{"formula": "initially bare Si(100), with buckled dimers (p(2×2)), after adding 10.2 Cl per nm²", "case": "one impact of a neutral 25 eV Ar atom, incident along the normal, on a line that passes 1.55 Å from Cl 0.7 Å below the top and 1.81 Å from Cl 1.9 Å below the top, slab at 0 K, depths below the host's highest atom, negative above it", "xc": "r2SCAN molecular dynamics", "remark": "one trajectory, not a mean", "ΔPE at 1.2 fs [eV]": -0.02, "ΔPE at 7.1 fs [eV]": 0.05, "ΔPE at 13 fs [eV]": 0.64, "ΔPE at 19.1 fs [eV]": 2.97, "ΔPE at 25.7 fs [eV]": 5.59, "ΔPE at 32.9 fs [eV]": 5.22}